DFT results

SiH₂OC(CH₃)(CHC(CH₃)(O))* → SiHOC(CH₃)(CHC(CH₃)(O))* + H* on Mo(321) | harmonic transition-state theory on RPBE//rev-vdW-DF2 | base-10 logarithm of the forward reaction rate constant in s⁻¹ at 200 °C 12.3 | base-10 logarithm of the forward reaction rate constant in s⁻¹ at 300 °C 12.5 | base-10 logarithm of the forward reaction rate constant in s⁻¹ at 400 °C 12.7 | log10 of the reverse rate constant in s⁻¹ at 300 °C, per site at unit coverages 4.1
otherwise clean Si(001)-2×1 in which one P atom sits in the nearest like top site that has no bond to the site, reaction Cl* + H* → HCl(g) (recombinative desorption) at neighbouring atoms of two dimers in one row (Si-Cl and Si-H), 2.36 nm² cell | r²SCAN+rVV10 (remark: not checked against measurements) | energy change of reaction, final state = separated products 2.86 eV
isolated system of one neutral silicon atom and one neutral scandium atom, lowest electronic state found, classical scattering by the repulsive part of the potential, by centre-of-mass energy | scalar-relativistic r²SCAN (remark: not checked against measurements) | elastic momentum-transfer cross section Qm at 100 eV 3.25 Å² | elastic momentum-transfer cross section Qm at 300 eV 1.84 Å² | elastic momentum-transfer cross section Qm at 1000 eV 0.799 Å² | elastic momentum-transfer cross section Qm at 3000 eV 0.352 Å²
glassy Si₂N₂O, reaction Si-O + NH3 → Si-NH2 + H-O of one molecule with one Si-O bond, at one 1.61 Å bond picked as typical, with the attacked Si bonded to 1 O and 3 N, and the leaving O to 2 Si at an angle of 163° to the bond | r²SCAN+rVV10 (remark: not checked against measurements; a learned potential made the glass; other bonds change too) | insertion energy of the intact molecule from the gas phase to a site beside the bond in the empty glass -0.71 eV
gaseous TaO(OH)3, name: trihydroxooxotantalum | ωB97M-V without VV10//ωB97X-D3(BJ) (remark: not checked against measurements) | static electronic polarizability (αxx + αyy + αzz)/3 7.92 Å3
amorphous InGaZnO4 (cooled at 270 K/ps), In atom (neighbours O at 2.14, 2.16, 2.25 and 2.27 Å; nearest metal Ga at 3.06 Å; 2.02 Å from the defect) with the most spin in its sphere at an O vacancy holding one H (charge 0; as H on metal; the missing O was bonded to 2 In and 1 Ga; nearest metals In at 2.0 Å, Zn at 2.2 Å, Zn at 2.6 Å, Zn at 2.7 Å and Ga at 2.9 Å) | r²SCAN (remark: a learned potential made the glass; it may ionize in a larger cell) | s-orbital spin population in the atom's PAW sphere 0.186 electrons | spin-up minus spin-down p occupancy of the atom's PAW sphere 0.067 electrons | d spin density integrated over the atom's PAW sphere 0.001 electrons
amorphous Si₂₈B₆P₄O₇₅ (BPSG, 3 B : 2 P : 14 Si), reaction B-O + HCl → B-Cl + H-O of one molecule with one B-O bond, at one 1.37 Å bond picked for a low transition state, with the attacked B bonded to 3 O, and the leaving O to 1 B and 1 Si at an angle of 118° to the bond | PBE0-D3(BJ) on r²SCAN+rVV10 geometries (remark: the glass is a bond-switching model; the attacked bond doesn't fully break) | calculated Eg(Γ) at the transition state 7.14 eV | calculated Γ-point band gap of the product supercell 7.13 eV
the gas-phase reaction Y(OtBu)3 + NH3 → Y(NH2)(OtBu)2 + tBuOH | ωB97M(2)//PBE0-D3(BJ) (remark: not checked against measurements; the saddle lies below the separated products; the reactants first form a complex; the barrier from the reactants' complex may be much higher) | single-step enthalpy barrier at 298 K from separated reactants -29.6 kJ mol⁻¹
gaseous ZnEt(CF3), name: ethyl(trifluoromethyl)zinc | ωB97X-D3(BJ) | shortest Zn–C bond length (central atom to ligand) 1.940 Å | longest centre–ligand distance r_max(Zn–C) 1.998 Å | angle subtended at Zn by two C atoms 179 °
h-BN (space group P6₃/mmc, No. 194), molybdenum at an interstitial site | DD-RSH-CAM (remark: a lower state may be missing; less sure for a partly filled d or f shell; this method missed its lab check) | (0/2-) charge transition level above the VBM 6.41 eV | (0/2-) charge transition level below the CBM 0.32 eV
aqueous SiH(GeH₃)(OH)-GeH₃ + HF reaction (Si–Ge cleavage, SiGe cluster model), 3 further explicit waters, etchant at 1 mol/L, an alternative to the lowest path found, associative path | ωB97M-V/SMD//B3LYP-D4 (remark: this method missed its lab check; a structure keeps a stray imaginary mode; ωB97M-V's barriers for Ge and SiGe are far above those from measured etch rates) | effective activation Gibbs energy at 25 °C (maximum rise above the lowest preceding minimum, reactants included) 75.3 kJ mol⁻¹
nitrogen substituting for oxygen in amorphous gallium zinc oxide with Ga:Zn = 5:1, at an O site originally bonded to Ga at 1.83 Å, Ga at 1.86 Å, Ga at 1.93 Å, Fermi level at the conduction band minimum, against ½N2 and ½O2 | HISS (remark: a learned potential made the glass; not checked against measurements, and a related check on crystals missed; one site in one model; includes a lasting rearrangement of the glass) | E^f (q = -1) 2.79 eV
acid dissociation [TeOF₂(OH)₃]⁻ ⇌ [TeO₂F₂(OH)₂]²⁻ + H⁺ in aqueous solution | r²SCAN-D4/SMD//B3LYP-D4 with no outer waters and a literature proton hydration energy (remark: the same calculation in ωB97M-V/SMD missed its lab check; the method's mean absolute error on like measurements is 4.0 log units) | acid dissociation constant (pKa) at 25 °C 12.2
amorphous In-Zn oxide (In:Zn = 1:1), Zn atom (neighbours O at 1.90, 1.94 and 2.00 Å; H at 1.69 Å; nearest metal Zn at 2.88 Å; 1.69 Å from the defect) at an O vacancy holding one H (charge +1; as H on metal; the missing O was bonded to 3 In and 1 Zn; nearest metals Zn at 1.9 Å, In at 2.2 Å, In at 2.6 Å, In at 2.7 Å and Zn at 2.7 Å) | r²SCAN (remark: not checked against measurements; a learned potential made the glass; without the cell's charged background, about 0.2 eV higher per unit of positive charge; with the core hole its sign may differ) | Zn 1s BE shift (initial state only) vs. mean Zn BE of the defect-free film 0.62 eV | Zn 1s BE shift (initial state only, same atom, defective minus pristine) 0.82 eV
0.25 ML O(fcc)/Ir(111)-(2×2), surface Ir atom (bonded to H and 9 Ir; 1.2 Å below the adsorbate-free surface's top heavy atom) beside intact adsorbed SiH2Cl2, coverage 0.98 per nm² | r²SCAN+rVV10 (remark: at best metastable, as a reacted form is lower) | Ir–H bond length 1.75 Å | minimum Ir–Ir bond length 2.72 Å | longest Ir–Ir bond length 2.73 Å
aminated (001) surface of monoclinic HfO₂ with bridging NH₂ and OH densities of 3.8 and 3.8 nm⁻², respectively, reaction O-H* + SiMe3(NMe2) → O-SiMe3* + HNMe2 (SiMe3(NMe2) = (dimethylamino)trimethylsilane), 1.06 nm² cell | r²SCAN+rVV10 (remark: the slab has a lower form) | Si–O bond length of the newly formed bond in the product 1.63 Å
amorphous In-Ga-Zn oxide (In:Ga:Zn = 10:1:1), In atom (bonded to 6 O; 2.81 Å from the defect) at interstitial H (charge +1; as a hydroxyl; nearest metals In at 2.6 Å, In at 2.7 Å, In at 2.8 Å, Ga at 3.0 Å and In at 3.2 Å) | r²SCAN (remark: such values missed their lab check, which had only other elements; a learned potential made the glass) | ¹¹⁵In NQCC (C_Q) -133 MHz | asymmetry parameter of the nuclear quadrupole interaction 0.56
surface reaction WO₂Cl₂* + SiI₃* ⟶ WO₂Cl* + SiClI₃* on the Si-terminated tetragonal WSi₂(112) slab | harmonic transition-state theory on rev-vdW-DF2 (remark: this method missed its lab check on barriers; only an estimate, as no saddle converged; further bonds break past the saddle) | log10 of the forward rate constant in site⁻¹ s⁻¹ at 200 °C and unit coverages 0.3 | log10 of the forward rate constant in site⁻¹ s⁻¹ at 300 °C and unit coverages 2.5 | log10 of the forward rate constant in site⁻¹ s⁻¹ at 400 °C and unit coverages 4.0
a-Al₂O₃-coated a-Si₃N₄, Si atom (bonded to 3 N at 1.67 to 1.73 Å and 1 O at 1.77 Å; at the interface) in a stack | r²SCAN ΔSCF on HSE06 geometries (remark: atoms' shifts narrowly missed their lab check; one small model of the interface; the frozen core made Si's shifts 12% too large in test molecules) | Si 2p BE shift (reference: mean peak position inside the amorphous Si₃N₄ film) 0.97 eV
β-Ga2O3 (C2/m) with B on 4.17% of the Ga sites (1.6×10²¹ cm⁻³), periodic array of neutral dopants, site beside 4 O, at the undoped r2SCAN lattice, site symmetry m, no spin-orbit coupling | r²SCAN (remark: not checked against measurements; another form is close in energy, and other methods may prefer it) | ΔEV on doping (host-core aligned) 0.030 eV | VBM spectral weight 73 % | B character at the top of the valence band 0.0 % | CBM shift upon doping, with host-core alignment 0.035 eV | remaining spectral weight at the bottom of the conduction band 97 % | projection of the CBM state onto B 0.7 %
Si₄₂C₁₀O₆₄ model of amorphous silicon oxycarbide containing 9 at.% carbon and no hydrogen, reaction Si-O + H2 → Si-H + H-O of one molecule with one Si-O bond, at one 1.61 Å bond picked as typical, with the attacked Si bonded to 4 O, and the leaving O to 2 Si at an angle of 129° to the bond | PBE0-D3(BJ) on r²SCAN+rVV10 geometries (remark: the same calculation in r2SCAN+rVV10 missed its lab check on reaction energies; the glass is a bond-switching model; the attacked bond doesn't fully break) | ΔEr with respect to the isolated gas molecule and the empty glass host (exothermic if < 0) 1.35 eV
amorphous InGaO_x (In/Ga = 3/1), In atom (bonded to 6 O at 2.10 to 2.60 Å), defect-free, quenched sample 2 | r²SCAN with semicore states (remark: such values missed their lab check, which had only other elements; a learned potential made the glass) | ¹¹⁵In NQCC (C_Q) 260 MHz
reaction Al(N(CH3)2)3* → Al(N(CH3)2)2* + N(CH3)2* on Al/Rh-terminated RhAl(110) precovered with 12.4 F per nm², 1.77 nm² cell | rev-vdW-DF2 (remark: this method missed its lab check on clean surfaces' barriers; the surface itself rearranges; the layer rearranges into a higher form than its reference, and a lower one may exist; an adsorbed state may be short-lived; the layer has a lower arrangement that the search missed; the layer rearranges into a lower form than its reference; may include a further rebuilding of the surface) | activation energy from the adsorbed reactant 0.21 eV
low-cristobalite SiO₂(101) (single-silanol coverage: 4.9 nm⁻²), band of the symmetric C-H stretch of CH3 bonded to C (one mode per cell) at the reacting site after the step O-H* + Ru(EtCp)(dmpd) → O-Ru(EtCp)* + Hdmpd (dmpd = 2,4-dimethylpentadienyl), 1.6 nm² cell | rev-vdW-DF2 (remark: not checked against measurements; the product may have lower forms) | out-of-plane IR intensity per cell 1.1 km/mol
cuprite Cu₂O, sodium at an interstitial site | G₀W₀@r²SCAN + r²SCAN relaxation energies (remark: a lower state may be missing; spin-orbit coupling matters here, and is left out; the carriers probably lie mostly on the host's atoms; not converged with the cell's size; not checked against measurements) | (+/0) charge transition level above the VBM 1.28 eV
Zn adatom on free-standing h-BN monolayer containing a four-atom nanopore (one N and its three nearest neighbours) with O in place of its 6 rim atoms, where it lands, in a periodic sheet of 68 atoms | r²SCAN+rVV10 | E_HOMO vs. vacuum level on the side with the atom -5.30 eV | energy of the lowest unoccupied state referenced to the atom-side vacuum level -0.99 eV
gas-phase negative ion formation via e⁻ + AsO₂(OH) → AsO(OH) + O⁻ | PBE0-D3(BJ)//ωB97X-D3(BJ) (remark: not checked against measurements) | 0 K thermochemical threshold energy 1.44 eV
Hf₀.₅Zr₀.₅O₂ (polar orthorhombic Pca2₁) doped with Ca on 3.12% of the cation sublattice and charge-balanced by vacancies on 1.56% of O sites, clamped to the polar phase's (111) plane at +2% biaxial strain, in its own lowest orientation, one quasi-random Zr16Hf15CaO63 cell | r²SCAN+rVV10 | Ca effective coordination number 6.0 | mean Ca bond length 2.318 Å | Hf effective coordination number 6.6 | mean Hf bond length 2.138 Å | Zr effective coordination number 6.5 | mean Zr bond length 2.151 Å
gas-phase dissociative electron attachment e⁻ + B(NHMe)3 → B(NHMe)2⁻ + NHMe | CCSD(T)//ωB97X-D3(BJ) (remark: not checked against measurements) | 0 K thermochemical threshold energy 4.85 eV
one Zn dopant at a first-layer Nb lattice site of the Nb(110) slab | rev-vdW-DF2 | z(Zn) − z(top atoms of clean surface) 0.00 Å | Zn off-centering distance 0.01 Å | distance from the zinc atom to its nearest niobium neighbor 2.80 Å | Bader charge of the zinc atom -0.51 e | maximum displacement of the host atoms 0.11 Å
Hf₀.₅Zr₀.₅O₂ in the monoclinic P21/c phase with cation-site fractions of 6.25% La and 6.25% Al and a compensating O-site vacancy fraction of 3.12%, stress-free, one quasi-random Hf14Zr14La2Al2O62 cell | HSE (remark: not checked against measurements) | ⟨ε∞⟩ 4.27
Si in place of one Al atom in the top plane of the Al/Ir-terminated IrAl(110) surface | rev-vdW-DF2 (remark: this method missed its lab check on pure metals) | E_sub (Si replacing Al, solid Si and Al as references) 0.43 eV | segregation energy relative to the equivalent site 4.4 Å below the surface (negative if this site is favored) -0.55 eV